Formula  Space group  System  experimental value  Method  Remark  Result
RbBrCl$_{2}$  R$\bar{3}$m  point defect Br$_{\mathrm{Cl}}^{0}$, 48-atom cell  -  DFT-PBEsol  -  calculated widest band gap in the vicinity of the Fermi level 2.234 eV; calculated energy of the lowest unoccupied state relative to the highest occupied state 2.234 eV
La$_{2}$ScTaO$_{7}$  Imma  point defect Sn$_{\mathrm{Sc}}$, 1 in 4  -  DFT-HSE06  -  calculated widest band gap in the vicinity of the Fermi level 4.742 eV; calculated energy of the lowest unoccupied state relative to the highest occupied state 0.000 eV; total magnetic moment per cell 1 μB; maximum site-projected spin moment 0.130 μB
Cs2AgCl7  C2/m  neutral Cl vacancy (4-fold site), 30-atom cell  -  HSEsol  doubtful: the run may have ended in a false, metastable or unconverged electronic or spin state  calculated widest band gap in the vicinity of the Fermi level 1.216 eV; calculated energy of the lowest unoccupied state relative to the highest occupied state 0.000 eV; maximum site-projected spin moment 0.185 μB
Sr$_{2}$ScBiO$_{6}$  P2$_{1}$/c  point defect Hf$_{\mathrm{Sc}}$, 1 in 4  -  DFT-PBEsol  doubtful: the cell may not be fully relaxed  calculated widest band gap in the vicinity of the Fermi level 1.954 eV
MnSe (manganese(II) selenide)  P4/nmm  -  MnSe (NaCl type, Fm-3m): band gap = 2.5 eV  r2SCAN+rVV10  -  calculated widest band gap in the vicinity of the Fermi level 1.651 eV; calculated energy of the lowest unoccupied state relative to the highest occupied state 1.651 eV
HgZn$_{5}$S$_{3}$Te$_{3}$  P3m1  -  -  DFT-HSE06  -  calculated widest band gap in the vicinity of the Fermi level 0.288 eV; calculated energy of the lowest unoccupied state relative to the highest occupied state 0.288 eV
YScO$_{3}$ (yttrium scandate)  R$\bar{3}$  -  YScO3 (phase not stated): band gap = 5.8 eV (film, co-sputtered on Ge)  DFT-HSE06  -  calculated widest band gap in the vicinity of the Fermi level 6.213 eV; calculated energy of the lowest unoccupied state relative to the highest occupied state 6.213 eV
C-type gadolinium(III) oxide  -  point defect In$_{\mathrm{Gd}}$ (site 1 of 2), 1 in 16  undoped Gd2O3 (cubic, Ia-3): band gap = 5.4 eV  DFT-HSE06  -  calculated widest band gap in the vicinity of the Fermi level 4.623 eV; calculated energy of the lowest unoccupied state relative to the highest occupied state 4.623 eV; total magnetic moment per cell 105 μB; maximum site-projected spin moment 6.928 μB